DFT results

Task: estimate the r2SCAN result for Al₃TiTa₁₁C₉ (space group Cm) (dopants on nearby sites).
Answer: minimum Ti–Ti separation 3.023 Å